[PBEsol] CdZnTe2 (P3m1): modulus of rigidity (Hill average) = 17.88 GPa, Hill Young's modulus EH = 47.39 GPa, elastic stiffness coefficient c11 = 68.63 GPa, elastic stiffness coefficient c12 = 34.40 GPa, elastic stiffness coefficient c13 = 28.54 GPa